At the r2SCAN on HSE06 geometries level, a F_O-H_i pair in HfSiO4 (I41/amd, tetragonal) (charge -1, spin 1/2, about C1 symmetry) (remark: this charge is never the stable one) shows a total fluorine spin population of 0.03 electrons, a total hydrogen spin population of 0.07 electrons, a total hafnium spin population of 0.64 electrons, a total oxygen spin population of 0.21 electrons and a total silicon spin population of 0.05 electrons.
At the PBEsol on HSE06 geometries level, a F_O-Y_Hf pair in ordered Hf0.5Zr0.5O2 (Pc, monoclinic) (polar orthorhombic phase, Hf and Zr in alternate (001) planes, charge -1, spin 1/2, on the O site with 1 Hf and 2 Zr at a mean 2.11 Å, about C1 symmetry) (remark: this charge is never the stable one) shows a total fluorine spin population of 0.01 electrons, a total hafnium spin population of 0.16 electrons, a total oxygen spin population of 0.31 electrons, a total yttrium spin population of 0.00 electrons and a total zirconium spin population of 0.52 electrons.
At the r2SCAN on HSE06 geometries level, F on O's site next to Zn on Sn's site in rutile SnO2 (P42/mnm) (charge 0, spin 1/2, about Cs symmetry) shows a total fluorine spin population of 0.00 electrons, a total oxygen spin population of 1.02 electrons, a total tin spin population of -0.02 electrons and a total zinc spin population of 0.00 electrons.
At the HSE06 level, a Nb_Hf-F_i pair in baddeleyite-type HfO2 (charge +1, spin 1/2, about C1 symmetry) shows a total fluorine spin population of 0.09 electrons, a total hafnium spin population of -0.02 electrons, a total niobium spin population of 0.00 electrons and a total oxygen spin population of 0.93 electrons.